compound; space group; method; ΔEf [eV atom⁻¹]
Zn4TeSe3; Cm; r²SCAN; -0.63
MoW2AlN4; P3m1; PET-OMat-S (machine-learned potential); -0.45
Ag1 Ca1 Si3; I4mm; HSE; -0.10
Au1 C2 In1 Ti4; P-6m2; SevenNet-0 (machine-learned potential); -0.73